the gas-phase dissociative ionization e⁻ + AlH2Ph → AlH2⁺ + Ph + 2 e⁻ was studied in B2GP-PLYP-D3(BJ)//ωB97X-D3(BJ) (remark: not checked against measurements), where its thermochemical threshold Eth(0 K) equals 11.07 eV. Within PBE0-D3(BJ)//ωB97X-D3(BJ), the reaction SbFCl(g) + e⁻ → SbCl⁻(g) + F(g) (remark: not checked against measurements) is found to have a thermochemical threshold Eth(0 K) of 2.76 eV.